DFT results

Formula	System	Method	Remark	Result
*Ru(CH2CHCHCH2)(CO)3 → *Ru(CH2CHCHCH)(CO)3 + *H on Ru(0001) predosed with oxygen to 10.1 atoms nm⁻²	slab cell with a surface area of 1.59 nm²	rev-vdW-DF2	this method missed its lab check on clean surfaces' barriers	saddle-point energy with respect to the gaseous reactant -0.55 eV; transition-state energy relative to that on the clean surface, both referenced to the gas phase 3.38 eV
*IrH(PF3)4 → *Ir(PF3)4 + *H on CO*-precovered Ir(111), 5.6 CO* nm⁻²	slab cell with a surface area of 1.61 nm²	r²SCAN+rVV10//rev-vdW-DF2	the same calculation in rev-vdW-DF2 missed its lab check on clean surfaces' barriers; the barrier may be too high, as the path starts above the reactants' lowest state	saddle-point energy with respect to the gaseous reactant -0.01 eV
the reaction AlH3(N(CH3)3)* → AlH3* + N(CH3)3* on Mo(110) precovered with 10.7 O per nm²	1.12 nm² cell	optB88-vdW//rev-vdW-DF2	the same calculation in rev-vdW-DF2 missed its lab check on clean surfaces' barriers; the layer has a lower arrangement that the search missed; the layer rearranges into a higher form than its reference, and a lower one may exist; only an estimate, as no saddle converged; further bonds break past the saddle	saddle-point energy with respect to the gaseous reactant -1.36 eV
dissociation of adsorbed (CH3)2NNH2 to adsorbed N(CH3)2 and NH2 on the Rh(111) surface with CH2CHCH2 preadsorbed at a coverage of 3.0 nm⁻²	slab cell with a surface area of 1.01 nm²	rev-vdW-DF2	this method missed its lab check on clean surfaces' barriers; any barrier to entering the layer is left out	saddle-point energy with respect to the gaseous reactant -0.48 eV
MoI4* → MoI3* + I* on the Si-terminated tetragonal MoSi2(112) surface with 4.0 N(CH3)2/nm² preadsorbed	slab cell with a surface area of 1.24 nm²	optB88-vdW//rev-vdW-DF2	the same calculation in rev-vdW-DF2 missed its lab check on clean surfaces' barriers; the saddle has no imaginary mode on a rigid slab; the layer rearranges into a higher form than its reference, and a lower one may exist	saddle-point energy with respect to the gaseous reactant 0.15 eV
reaction Ti(N(CH3)2)2Cl2* → Ti(N(CH3)2)2Cl* + Cl* on Si-terminated C54-TiSi2(111) precovered with 8.8 Si per nm²	slab cell with a surface area of 1.36 nm²	RPBE//rev-vdW-DF2	DFT didn't follow the whole path	saddle-point energy with respect to the gaseous reactant 1.10 eV
reaction AlH3(N(CH3)3)* → AlH2(N(CH3)3)* + H* on Al-terminated Al3Ta(110) precovered with 8.6 CH3O per nm²	slab cell with a surface area of 1.4 nm²	r²SCAN+rVV10//rev-vdW-DF2	the same calculation in rev-vdW-DF2 missed its lab check on clean surfaces' barriers; the layer has a lower arrangement that the search missed; the surface itself rearranges; the layer rearranges into a higher form than its reference, and a lower one may exist; any barrier to entering the layer is left out; only an estimate, as no saddle converged	saddle-point energy with respect to the gaseous reactant 0.07 eV
reaction AlCl3* → AlCl2* + Cl* on Al-terminated γ-TiAl(110) precovered with 4.4 N(CH3)2 per nm²	slab cell with a surface area of 1.37 nm²	optB88-vdW//rev-vdW-DF2	the same calculation in rev-vdW-DF2 missed its lab check on clean surfaces' barriers; the saddle has no imaginary mode on a rigid slab; the layer rearranges into a higher form than its reference, and a lower one may exist; any barrier to entering the layer is left out	saddle-point energy with respect to the gaseous reactant -0.73 eV